Simulation summary

Compound, Space group, Case, Functional, Remark, Result
YVO₃, Pnma, "(100) facet, t_film = 8.4 Å", DFT-HSE06, -, surface energy 1.4 J/m²
Cu₂Sn₂As₂PSb, P1, -, DFT-HSE06, -, calculated band gap 0.0 eV
C15 TiCo₂, Fd3̄m, "K dopant on a Ti site, 1 out of 8", optB86b-vdW, -, density of states within about 0.4 eV of the Fermi level 1.360 states/eV per atom
Ga3NPSb, P3m1, "(11-20) surface, 3.7 Å film", v2-sregTM, -, ionization potential 5.5 eV
CoPdNi₂, P4/mmm, "(110) facet, t_film = 7.3 Å", DFT-r2SCAN, -, density of states within about 0.2 eV of the Fermi level 1.112 states/eV per atom; spin polarisation near the Fermi level -75.69 %; largest spin moment on one atom 2.153 μB
TaW₆, R3̄, -, OFR2, -, density of states within about 0.2 eV of the Fermi level 0.373 states/eV per atom
CaV₂O₆, C2/m, "C dopant on an O site (site 3 of 3), 1 out of 18", AM05, -, calculated widest gap near the Fermi level 0.689 eV; calculated gap between filled and empty levels 0.689 eV
YZr₃Al₈, P3m1, "neutral antisite Zr on the Al sublattice (site 1 of 4), 36-atom cell, chemical potentials of the pure elements", DFT-PBEsol, -, formation energy 1.1 eV
ZrCuGe, Pnma, "(001) facet, t_film = 3.7 Å", DFT-PBEsol, -, work function 3.6 eV
Ru₂Zn₁₁In, Pmma, middle impurity pair, DFT-HSE06, doubtful: it includes the strain energy of another functional's geometry, interaction energy of the pair (negative for attraction) -0.081 eV
MnZnFe₄O₈, F4̄3m, "Pt dopant on a Fe site, 1 out of 8", DFT-PBEsol, -, largest spin moment on one atom 3.793 μB
Cs₂IrPdO₆, P3̄m1, "neutral Cs vacancy, 30-atom cell, chemical potentials of the pure elements", DFT-r2SCAN, not the ground state, formation energy 5.0 eV
Pd₁₂Au₃Bi, P4/mmm, "neutral Au vacancy (site 1 of 2), 32-atom supercell", DFT-PBEsol, -, density of states within about 0.4 eV of the Fermi level 1.073 states/eV per atom
PdF₄, Fdd2, "(100) facet, t_film = 13.8 Å", DFT-HSE06, "doubtful: the k-points may have missed a band edge, or a crossing of bands", calculated band gap 1.6 eV
Pd₃Au₃Ag, P6₃/m, "(101̄0) facet, t_film = 12.9 Å", PET-OMat-S (machine-learned potential), -, surface energy 1.1 J/m²
Pt₄B, R3̄m, "(0001) facet, t_film = 10.5 Å", DFT-r2SCAN, -, density of states within about 0.2 eV of the Fermi level 0.669 states/eV per atom